Computed values

Within r2SCAN, Ag substituting for Si in titanium monosilicide (space group Pnma) is found to have a partial charge on silver from Bader analysis of -1.30 e, a magnetic moment on the Ag atom of 0 μ_B, a relaxation volume of 8.1 Å3, a closest Ag-Si contact of 2.42 angstrom and a closest Ag-Ti contact of 2.66 angstrom. an extra Ag atom in organosilicate glass (SiCOH) with two methyl groups to three Si (charge 0, mean over cells' lowest sites) was studied in r2SCAN (remark: the glass is a bond-switching model), where its atoms-in-molecules (AIM) charge on Ag equals 0.08 e and its total magnetic moment equals 1 μ_B.